Simulation summary

Compound & Case & Theory & Remark & log base 10 of the number of barrier crossings per second per open site from the gas at 25 °C and 1 Torr & log base 10 of the number of barrier crossings per second per open site from the gas at 250 °C and 1 Torr & log base 10 of the number of barrier crossings per second per open site from the gas at 600 °C and 1 Torr & log10(k/s⁻¹) for barrier crossing from the adsorbed state at 25 °C & log10(k/s⁻¹) for barrier crossing from the adsorbed state at 250 °C & log10(k/s⁻¹) for barrier crossing from the adsorbed state at 600 °C \\
\hline
α-cristobalite SiO2(101) with 4.9 single silanols per nm² & etch step (*O)3SiF + HF(g) → (*O)2SiF2 + *OH (HF breaking the Si-O back bond; biaxially strained by -2%), 1.57 nm² cell & transition-state theory on RPBE//r2SCAN+rVV10 & r2SCAN+rVV10 missed its lab check on barriers; a lower path may exist & -20.2 & -10.5 & -5.2 & -15.7 & -3.7 & 2.7 \\